{"compound": "CaCrRh2", "space_group": "P4/mmm", "system": "under 6 GPa", "method": "WC", "average DOS within approximately ±0.2 eV of the Fermi level [states/eV per atom]": 0.764, "average Fermi velocity [10⁵ m/s]": 3.282, "electron spin polarization in an energy window around EF [%]": 31.88, "largest single-site spin moment (m_max) [μ_B]": 1.720}
{"compound": "Co2PdAl4", "space_group": "Imm2", "method": "r2SCAN", "average DOS within approximately ±0.2 eV of the Fermi level [states/eV per atom]": 0.480, "Hill-averaged shear modulus GH [GPa]": 55.98, "Young's modulus (Voigt–Reuss–Hill average) [GPa]": 149.1, "Poisson's ratio (Hill)": 0.332, "polycrystalline longitudinal elastic wave velocity vl [km s⁻¹]": 6.099, "aggregate shear-wave velocity VS [km s⁻¹]": 3.059}
{"compound": "CoCuNi", "space_group": "I4mm", "method": "rMGGAC", "remark": "doubtful: the run may have ended in a false, metastable or unconverged electronic or spin state", "average DOS within approximately ±0.2 eV of the Fermi level [states/eV per atom]": 0.759, "average Fermi velocity [10⁵ m/s]": 3.562, "electron spin polarization in an energy window around EF [%]": -58.90, "largest single-site spin moment (m_max) [μ_B]": 2.005}
{"compound": "CGeSn", "space_group": "P-3m1", "method": "rev-vdW-DF2", "average DOS within approximately ±0.2 eV of the Fermi level [states/eV per atom]": 0.146}
{"compound": "Se5TeTi2Zr", "space_group": "P3m1", "method": "HSE06", "average DOS within approximately ±0.2 eV of the Fermi level [states/eV per atom]": 0.140}
{"compound": "HgPb2SnTe4", "space_group": "P2/m", "method": "N12", "average DOS within approximately ±0.2 eV of the Fermi level [states/eV per atom]": 0.251}
{"compound": "Ag3La4Pd", "space_group": "Pmm2", "method": "HISS+SOC", "average DOS within approximately ±0.2 eV of the Fermi level [states/eV per atom]": 0.718}
{"compound": "ZrFeZn5", "space_group": "P4/mmm", "method": "PBEsol", "average DOS within approximately ±0.2 eV of the Fermi level [states/eV per atom]": 0.686, "electron spin polarization in an energy window around EF [%]": -39.31, "largest single-site spin moment (m_max) [μ_B]": 2.082}